r2SCAN+rVV10 gives the (100) surface plane of triclinic CuS2Br6 [P-1] an electron work function of 5.93 eV.
r2SCAN meta-GGA gives the (10-12) surface plane of trigonal Hf2TiC3 [P-3m1] an electron work function of 4.26 eV.
r2SCAN meta-GGA predicts that the (310) surface of RbAu3Ga2 [Pnma] has an electron work function of 3.62 eV.
r2SCAN meta-GGA predicts that the (112) surface of Nb4NiGe [P4/mcc] (no spin) has an electron work function of 4.11 eV.
r2SCAN meta-GGA gives the (101) surface of Li2BaMg10 [Fmmm] an electron work function of 3.24 eV.
r2SCAN meta-GGA predicts that the (101) surface plane of monoclinic Zr2V2C3 [C2/m] has an electron work function of 3.70 eV.
r2SCAN meta-GGA gives the (112) surface plane of orthorhombic Li2La2Si3 [Cmcm] an electron work function of 3.34 eV.
r2SCAN meta-GGA predicts that the (131) surface plane of orthorhombic Fe5Pt [Cmmm] has an electron work function of 4.83 eV.
r2SCAN meta-GGA predicts that the (211) surface plane of cubic Ho3TlN [Pm-3m] has an electron work function of 2.94 eV.
r2SCAN meta-GGA gives the (10-11) surface of CeGa2 [P6/mmm] an electron work function of 3.64 eV.
r2SCAN meta-GGA predicts that the (100) surface plane of orthorhombic ErNiSn4 [Cmmm] (no spin) has an electron work function of 4.12 eV.
r2SCAN meta-GGA gives the (113) surface of MoRh2 [Pnma] an electron work function of 4.78 eV.
r2SCAN meta-GGA predicts that the (103) surface plane of tetragonal Mn3FeAl4 [P4/mmm] has an electron work function of 4.46 eV.
r2SCAN meta-GGA gives the (520) surface of Nb3Al2N [P4132] an electron work function of 3.90 eV.
r2SCAN meta-GGA predicts that the (100) surface plane of orthorhombic ScTi2N [Cmmm] has an electron work function of 3.74 eV.
r2SCAN+rVV10 gives the (332) surface plane of tetragonal W2Si [I4/mcm] an electron work function of 4.62 eV.